First-principles data

With DFT-r2SCAN, we obtain for CaAgSn$_{2}$ (P4/mmm) a CIE 1976 lightness of 88, a CIE a* of -1, a b* coordinate in CIELAB colour space of 2 and a metric chroma C*$_{ab}$ of 2.

Calculations on Pt$_{4}$In (I4/m) with DFT-r2SCAN yield a CIE 1976 lightness of 85, a CIE a* of -1, a b* coordinate in CIELAB colour space of 5 and a metric chroma C*$_{ab}$ of 5.

Calculations on Ti2RuIn (P4/mmm) with DFT-r2SCAN yield a CIE 1976 lightness of 80, a CIE a* of 2, a b* coordinate in CIELAB colour space of 5 and a metric chroma C*$_{ab}$ of 5.

Calculations on Sr3Mg3Al8 (Immm) with DFT-r2SCAN yield a CIE 1976 lightness of 83, a CIE a* of 1, a b* coordinate in CIELAB colour space of -3 and a metric chroma C*$_{ab}$ of 3.

Calculations on BaLa$_{2}$Ag$_{2}$In$_{2}$ (R-3m) with DFT-r2SCAN yield a CIE 1976 lightness of 78, a CIE a* of -1, a b* coordinate in CIELAB colour space of 3 and a metric chroma C*$_{ab}$ of 3.

With DFT-r2SCAN, we obtain for YRh$_{2}$Ga$_{2}$ (I4/mmm) a CIE 1976 lightness of 79, a CIE a* of -2, a b* coordinate in CIELAB colour space of 7 and a metric chroma C*$_{ab}$ of 7.

Calculations on ZrRhGa$_{2}$ (Cmcm) with DFT-r2SCAN yield a CIE 1976 lightness of 74, a CIE a* of 4, a b* coordinate in CIELAB colour space of -1 and a metric chroma C*$_{ab}$ of 4.

Calculations on CoPtSn$_{4}$ (R-3m) with DFT-r2SCAN yield a CIE 1976 lightness of 78, a CIE a* of 4, a b* coordinate in CIELAB colour space of 2 and a metric chroma C*$_{ab}$ of 5.

Calculations on Hf$_{2}$MnAl (P4/mmm) with DFT-r2SCAN yield a CIE 1976 lightness of 79, a CIE a* of 0.00, a b* coordinate in CIELAB colour space of -4 and a metric chroma C*$_{ab}$ of 4.

Calculations on BaCa2Zn (P4/mmm) with DFT-r2SCAN yield a CIE 1976 lightness of 82, a CIE a* of -4, a b* coordinate in CIELAB colour space of 2 and a metric chroma C*$_{ab}$ of 4.

Calculations on CaPd4In (F-43m) with DFT-r2SCAN yield a CIE 1976 lightness of 84, a CIE a* of -3, a b* coordinate in CIELAB colour space of 2 and a metric chroma C*$_{ab}$ of 4.

Calculations on CaAsI (P21/m) with r2SCAN+rVV10 yield a CIE 1976 lightness of 65, a CIE a* of -3, a b* coordinate in CIELAB colour space of -3 and a metric chroma C*$_{ab}$ of 4.